Calculated properties

Li2SrZrCl8 (P-1) by HSE => theoretical band gap 4.41 eV